Calculated properties

compound  system  functional  remark  result
low-density non-crystalline InGaZnO<sub>4</sub> (mass density 4.75 g/cm³)  24 Ga atoms, pristine structure from quench run 3  HSE06 on r²SCAN geometries  such values missed their lab check; a learned potential made the glass  avg. ⁷¹Ga QCC magnitude (C_Q, all sites) 16.9 MHz; average magnitude of C_Q(⁷¹Ga) for the 23 Ga atoms bonded to 4 O 17.0 MHz
In-Ga-Zn oxide (amorphous, 10:1:1 metal atomic ratio)  6 Ga atoms, pristine structure from quench run 4  r²SCAN with semicore states  such values missed their lab check; a learned potential made the glass  avg. ⁷¹Ga QCC magnitude (C_Q, all sites) 13.9 MHz; average magnitude of C_Q(⁷¹Ga) for the 5 Ga atoms bonded to 4 O 14.4 MHz
a-InGaO (In:Ga = 1:5)  60 Ga atoms, pristine structure from quench run 1  HSE06 on r²SCAN geometries  such values missed their lab check; a learned potential made the glass  avg. ⁷¹Ga QCC magnitude (C_Q, all sites) 16.8 MHz; average magnitude of C_Q(⁷¹Ga) for the 31 Ga atoms bonded to 4 O 17.2 MHz; average magnitude of C_Q(⁷¹Ga) for the 25 Ga atoms bonded to 5 O 17.2 MHz; average magnitude of C_Q(⁷¹Ga) for the 4 Ga atoms bonded to 6 O 11.7 MHz
In-Ga-Zn oxide (amorphous, 2:1:1 metal atomic ratio)  18 Ga atoms, pristine structure from quench run 4  LAK on r²SCAN geometries  such values missed their lab check; a learned potential made the glass  avg. ⁷¹Ga QCC magnitude (C_Q, all sites) 14.0 MHz; average magnitude of C_Q(⁷¹Ga) for the 11 Ga atoms bonded to 4 O 14.5 MHz; average magnitude of C_Q(⁷¹Ga) for the 6 Ga atoms bonded to 5 O 12.6 MHz
amorphous Ga-Zn oxide (Ga:Zn = 2:1)  48 Ga atoms, defect-free, quenched sample 2  r2SCAN meta-GGA  such values missed their lab check; a learned potential made the glass  avg. ⁷¹Ga QCC magnitude (C_Q, all sites) 16.8 MHz; average magnitude of C_Q(⁷¹Ga) for the 37 Ga atoms bonded to 4 O 17.8 MHz; average magnitude of C_Q(⁷¹Ga) for the 10 Ga atoms bonded to 5 O 12.9 MHz
In-Ga-Zn oxide (amorphous, 2:1:2 metal atomic ratio)  14 Ga atoms, pristine structure from quench run 4  LAK on r²SCAN geometries  such values missed their lab check; a learned potential made the glass  avg. ⁷¹Ga QCC magnitude (C_Q, all sites) 15.9 MHz; average magnitude of C_Q(⁷¹Ga) for the 10 Ga atoms bonded to 4 O 15.8 MHz; average magnitude of C_Q(⁷¹Ga) for the 3 Ga atoms bonded to 5 O 16.8 MHz
amorphous Ga<sub>2</sub>O<sub>3</sub>  72 Ga atoms, pristine structure from quench run 4  r2SCAN meta-GGA  such values missed their lab check; a learned potential made the glass  avg. ⁷¹Ga QCC magnitude (C_Q, all sites) 16.0 MHz; average magnitude of C_Q(⁷¹Ga) for the 34 Ga atoms bonded to 4 O 16.1 MHz; average magnitude of C_Q(⁷¹Ga) for the 33 Ga atoms bonded to 5 O 16.2 MHz; average magnitude of C_Q(⁷¹Ga) for the 5 Ga atoms bonded to 6 O 15.3 MHz
In-Ga-Zn oxide (amorphous, 3:1:1 metal atomic ratio)  14 Ga atoms, pristine structure from quench run 3  r²SCAN with semicore states  such values missed their lab check; a learned potential made the glass  avg. ⁷¹Ga QCC magnitude (C_Q, all sites) 18.2 MHz; average magnitude of C_Q(⁷¹Ga) for the 12 Ga atoms bonded to 4 O 18.8 MHz
a-InGaO (In:Ga = 2:1)  24 Ga atoms, pristine structure from quench run 2  LAK on r²SCAN geometries  such values missed their lab check; a learned potential made the glass  avg. ⁷¹Ga QCC magnitude (C_Q, all sites) 16.1 MHz; average magnitude of C_Q(⁷¹Ga) for the 10 Ga atoms bonded to 4 O 18.5 MHz; average magnitude of C_Q(⁷¹Ga) for the 10 Ga atoms bonded to 5 O 13.5 MHz; average magnitude of C_Q(⁷¹Ga) for the 4 Ga atoms bonded to 6 O 16.8 MHz
amorphous In-Ga-Zn oxide (In:Ga:Zn = 1:1:2)  18 Ga atoms, defect-free, quenched sample 4  HSE06 on r²SCAN geometries  such values missed their lab check; a learned potential made the glass  avg. ⁷¹Ga QCC magnitude (C_Q, all sites) 15.8 MHz; average magnitude of C_Q(⁷¹Ga) for the 15 Ga atoms bonded to 4 O 15.7 MHz; average magnitude of C_Q(⁷¹Ga) for the 3 Ga atoms bonded to 5 O 16.3 MHz
amorphous In-Ga-Zn oxide (In:Ga:Zn = 1:1:4)  12 Ga atoms, defect-free, quenched sample 4  HSE06 on r²SCAN geometries  such values missed their lab check; a learned potential made the glass  avg. ⁷¹Ga QCC magnitude (C_Q, all sites) 16.3 MHz